First-principles data

r²SCAN run on amorphous ternary oxide containing gallium and zinc in a mole ratio of 1 to 1, O atom (bonded to 2 Ga and 2 Zn; to 2 Ga and 1 Zn without the defect; 2.99 Å from the defect) at an O vacancy holding one H (charge +1; as H on metal; the missing O was bonded to 2 Ga and 1 Zn; nearest metals Ga at 1.8 Å, Ga at 2.7 Å, Zn at 3.0 Å, Zn at 3.5 Å and Ga at 3.6 Å) (remark: not checked against measurements; a learned potential made the glass; without the cell's charged background, about 0.2 eV higher per unit of positive charge; with the core hole its sign may differ) finished: initial-state ΔBE(O 1s) vs. the O mean in the defect-free film = 0.22 eV, defect-induced initial-state shift in the O 1s binding energy of the same atom = 0.54 eV
r²SCAN run on amorphous ternary oxide containing indium and gallium in a mole ratio of 2 to 1, O atom (bonded to 3 In and 1 Ga; 3.17 Å from the defect) at interstitial H (charge -1; as H on metal; nearest metals In at 1.9 Å, In at 2.3 Å, Ga at 3.0 Å, Ga at 3.1 Å and In at 3.2 Å) (remark: not checked against measurements; a learned potential made the glass; usually not the lowest form at this charge; without the cell's charged background, about 0.2 eV higher per unit of positive charge; with the core hole its sign may differ) finished: initial-state ΔBE(O 1s) vs. the O mean in the defect-free film = 0.38 eV, defect-induced initial-state shift in the O 1s binding energy of the same atom = 0.12 eV